Calculated properties

Crystal, Symmetry, Functional, Volume per atom [Å^3/atom]
RbTlTa2O6, #225, HSEsol, 12.8
Sr4NI5, #12, r²SCAN, 37.4